| Compound | Case | Theory | Remark | log10 kb (s⁻¹ per site, unit coverages) at 300 °C |
|---|---|---|---|---|
| Si₂H₆* ⟶ SiH₃SiH₂* + H* on a 6.3 nm⁻² Cl-precovered, Si-terminated PtSi(011) surface (b < a < c) | periodic surface cell of 1.58 square nanometres | harmonic transition-state theory on RPBE//rev-vdW-DF2 | the surface itself rearranges | 10.9 |